Calculated properties

Crystal, Symmetry, Case, Functional, Remark, CBM depth below vacuum [eV]
AgCuF6, R-3, "(11-20) surface, 7.9 Å film", GGA-PBEsol, -, 8.8
BaPd4Ge4 (barium palladium germanide), I4/m, "(001)-oriented surface, 4.8 Å slab", HSE06, doubtful, 4.4
Ga6Te4SeS, -, "neutral S-on-Te antisite (STe) (site 4 of 4) in a sheet, 60-atom simulation cell", r²SCAN, doubtful, 3.7
SnHfGe2O8(010) surface, Imm2, 9.9 Å slab, SG4, -, 5.1